Simulation summary

Formula	Symmetry	System	Theory	Remark	Result
Ba$_{2}$CaSb$_{2}$	P$\bar{3}$m1	constrained to the Ba$_{2}$SrSb$_{2}$ lattice	PBEsol	-	⟨d$_{NN}$⟩ 3.429 angstrom; mean distance between the calcium site and the 12 closest atoms 3.771 angstrom
LaCdPS	R$\bar{3}$m	constrained to the LaZnPS lattice	PBEsol	-	⟨d$_{NN}$⟩ 2.649 angstrom; mean distance between the cadmium site and the 4 closest atoms 2.635 angstrom
BN	P-6m2	+3% uniaxial strain along [1-100], other dimensions held	r²SCAN+rVV10	-	⟨d$_{NN}$⟩ 1.459 angstrom; d$_{min}$(N–first shell) 1.459 angstrom; distance from nitrogen to the furthest atom in its first coordination sphere 1.481 angstrom
CuCoSnSe$_{4}$	Imma	under biaxial strain of +3% in the (001) plane, other dimensions fixed	HSE06	-	⟨d$_{NN}$⟩ 2.495 angstrom; d$_{min}$(Se–first shell) 2.438 angstrom; distance from selenium to the furthest atom in its first coordination sphere 2.708 angstrom
Pt2Co3Ni2Al7	P2/m	+1.5% shear strain between [010] and [100]	PBEsol	-	⟨d$_{NN}$⟩ 2.469 angstrom; d$_{min}$(Pt–first shell) 2.584 angstrom; distance from platinum to the furthest atom in its first coordination sphere 2.940 angstrom
NaCrS$_{2}$	P$\bar{3}$m1	constrained to the NaRhS$_{2}$ lattice	r2SCAN	-	⟨d$_{NN}$⟩ 2.532 angstrom; mean distance between the chromium site and the 6 closest atoms 2.440 angstrom
CdPb$_{2}$Sn$_{3}$Te$_{5}$Se	Cm	constrained to the MgPb$_{2}$Sn$_{3}$Te$_{5}$Se lattice	r2SCAN	-	⟨d$_{NN}$⟩ 3.008 angstrom; mean distance between the cadmium site and the 6 closest atoms 3.090 angstrom
LaLuAsBi	R3m	on the lattice of LaLuSbBi	r2SCAN	-	⟨d$_{NN}$⟩ 3.113 angstrom; mean distance between the arsenic site and the 6 closest atoms 3.107 angstrom
In$_{3}$Te$_{2}$S$_{2}$	C2/m	constrained to the Sc$_{3}$Te$_{2}$S$_{2}$ lattice	r2SCAN	-	⟨d$_{NN}$⟩ 2.710 angstrom; mean distance between the indium site and the 6 closest atoms 2.779 angstrom
SrLaAgSe$_{3}$	C2/m	under biaxial strain of +1.5% in the (010) plane, other dimensions fixed	HSE06	-	⟨d$_{NN}$⟩ 2.906 angstrom; d$_{min}$(Ag–first shell) 2.720 angstrom; distance from silver to the furthest atom in its first coordination sphere 2.800 angstrom
TiFeN	P4/nmm	-	r2SCAN	doubtful: two programs disagree under PBEsol	⟨d$_{NN}$⟩ 1.997 angstrom; mean first-shell distance at the Fe site 1.962 angstrom
PtCd$_{4}$	Ccce	-	PBEsol	-	⟨d$_{NN}$⟩ 2.714 angstrom; a 6.108 angstrom; b-axis length 12.24 angstrom; c-axis length 6.128 angstrom; mean distance between the cadmium site and the 2 closest atoms 2.718 angstrom
HfC$_{12}$	Fm$\bar{3}$m	constrained to the HfB$_{12}$ lattice	r2SCAN	-	⟨d$_{NN}$⟩ 1.550 angstrom; mean distance between the carbon site and the 5 closest atoms 1.793 angstrom
PbVO3	Pnma	on the lattice of CaVO3	r2SCAN	-	⟨d$_{NN}$⟩ 2.029 angstrom; mean distance between the lead site and the 8 closest atoms 2.650 angstrom
LiF$_{2}$H	R$\bar{3}$m	under biaxial strain of +4.5% in the (11$\bar{2}$0) plane, other dimensions fixed	PBEsol	-	⟨d$_{NN}$⟩ 1.387 angstrom; d$_{min}$(F–first shell) 1.159 angstrom; distance from fluorine to the furthest atom in its first coordination sphere 1.159 angstrom
ordered Al$_{0.125}$In$_{0.375}$Ga$_{0.5}$As$_{0.75}$Sb$_{0.25}$	Pm	constrained to the AlIn$_{3}$Ga$_{4}$P$_{6}$Sb$_{2}$ lattice	r2SCAN	-	⟨d$_{NN}$⟩ 2.469 angstrom; mean distance between the arsenic site and the 4 closest atoms 2.500 angstrom
PbBi$_{2}$ZrO$_{6}$	R3	constrained to the CaBi$_{2}$ZrO$_{6}$ lattice	HSE06	-	⟨d$_{NN}$⟩ 2.174 angstrom; mean distance between the lead site and the 6 closest atoms 2.515 angstrom
PS$_{2}$	P$\bar{3}$m1	constrained to the AsS$_{2}$ lattice	r²SCAN+D3(BJ)	-	⟨d$_{NN}$⟩ 2.378 angstrom; mean distance between the phosphorus site and the 6 closest atoms 2.378 angstrom
KAgPtF6	P312	+2% biaxial strain in the (0001) plane, other dimensions held	r2SCAN	-	⟨d$_{NN}$⟩ 2.101 angstrom; d$_{min}$(K–first shell) 2.711 angstrom; distance from potassium to the furthest atom in its first coordination sphere 2.711 angstrom
Pb3Cd2S5	I4/mmm	+1.5% biaxial strain in the (100) plane, other dimensions held	HSE06	-	⟨d$_{NN}$⟩ 2.731 angstrom; d$_{min}$(Cd–first shell) 2.591 angstrom; distance from cadmium to the furthest atom in its first coordination sphere 2.951 angstrom
inverse spinel Mg$_{2}$TiO$_{4}$	Imma	under biaxial strain of +3% in the (001) plane, other dimensions fixed	PBEsol	-	⟨d$_{NN}$⟩ 1.996 angstrom; d$_{min}$(Ti–first shell) 1.932 angstrom; distance from titanium to the furthest atom in its first coordination sphere 2.036 angstrom
ZrAu2Al	P63/mmc	-2.4% biaxial strain in the (0001) plane, other dimensions held	r2SCAN	-	⟨d$_{NN}$⟩ 2.673 angstrom; d$_{min}$(Zr–first shell) 2.858 angstrom; distance from zirconium to the furthest atom in its first coordination sphere 2.965 angstrom
GeScGaTe$_{4}$	-	2D sheet	r2SCAN	-	⟨d$_{NN}$⟩ 2.841 angstrom; z$_{max}$ − z$_{min}$ of the atomic positions 10.34 angstrom; a 4.105 angstrom; mean distance between the scandium site and the 6 closest atoms 2.943 angstrom
Ga$_{4}$AlBP$_{4}$Sb$_{2}$	Cm	constrained to the Ga$_{4}$AlBAs$_{4}$Sb$_{2}$ lattice	r2SCAN	-	⟨d$_{NN}$⟩ 2.313 angstrom; mean first-shell distance at the P site 2.338 angstrom